DFT results

At the r²SCAN level, Pd at a Σ = 11 (332)[11̄0] symmetric tilt GB in body-centred cubic Mo (Γ = 1/0.93 atoms/nm²) (remark: this method missed its lab check) shows an impurity segregation energy from substitutional solution in bulk molybdenum, energetically most favourable site (negative if bound) of -1.49 eV.